compound  symmetry  system  theory  lowest optical phonon at the zone centre (negative if imaginary) [cm⁻¹]  mean electronic relative permittivity  long-wavelength refractive index (mean over directions)
tetragonal AgCdAsS₄  I4̄  on the lattice of AgZnAsS4  r2SCAN  47.54  6.903  2.627